{"formula": "clean α-Al2O3(0001)", "case": "surface Al atom (bonded to 3 O, and to N of the adsorbate; 0.3 Å above the adsorbate-free surface's top heavy atom) beside reacted SiH3(NEt2) (split into C4H12NSi (on Al and O) and H (on Al)), coverage 0.73 × 10¹⁴ cm⁻²", "xc": "r2SCAN+rVV10", "remark": "other products may be lower", "shortest bond length Al-O [Å]": 1.71, "longest bond length Al-O [Å]": 1.73, "bond length Al-N (to the adsorbate) [Å]": 1.94}